Formula  Space group  Functional  Result
HgTe (mercury telluride)  Pmmn, no. 59  DFT-PBEsol  min. optical phonon freq. at Γ (imag. as negative) 14.76 cm⁻¹
SeTe5Zn6  P3m1, no. 156  Stillinger-Weber (force field)  C44 21.95 GPa; Poisson's ratio (Voigt–Reuss–Hill average) 0.325; polycrystalline longitudinal sound velocity 4.008 km s⁻¹; polycrystalline transverse sound velocity 2.043 km s⁻¹; θ_D from the mean sound velocity 226.1 K